At the DFT-HSE06 level, AlZnSbTe (#160) shows a computed smallest direct band-gap energy E_g,dir of 2.01 eV.

At the DFT-HSE06 level, SbBrF2 (P21/c) shows a computed smallest direct band-gap energy E_g,dir of 5.06 eV and a computed band gap in the presence of spin-orbit coupling of 4.81 eV.

According to DFT-HSE06, Ni19Li2Si6O32 (#12) has a computed smallest direct band-gap energy E_g,dir of 4.42 eV.

According to DFT-HSE06, B2OS2 (#164) has a computed smallest direct band-gap energy E_g,dir of 5.14 eV.